| formula | symmetry | system | functional | E_strain [meV/atom] | average in-plane normal stress (+ tensile, − compressive) [GPa] |
|---|---|---|---|---|---|
| Ge15Si | P3m1, No. 156 | (0001)-plane biaxial strain: -2.4% | PET-OMAD-S (machine-learned potential) | 12.96 | -3.906 |